Simulation summary

Crystal & Symmetry & Case & Theory & Remark & Result \\
\hline
Sb4AsPS4(010) surface & Cm, no. 8 & film thickness 3.9 Å & PBEsol & - & electron affinity χ 4.1 eV \\
InTaS2Se2 & P21/c, no. 14 & - & r2SCAN & - & average volume per atom 22 A^3/atom \\
MgCdTe2 & R3m & (11-20) surface, 11.4 Å film & PBEsol+D3(BJ) & doubtful: it includes the strain energy of another functional's geometry & surface formation energy 0.5 J/m2 \\
Zn2CdSSe2 & P1, no. 1 & - & PBEsol & - & enthalpy of formation -0.7 eV per atom \\